Simulation summary

At the r2SCAN+rVV10 level, InSr2TeSe5 (Cmc21, no. 36) shows an E_form of -1.21 eV/atom.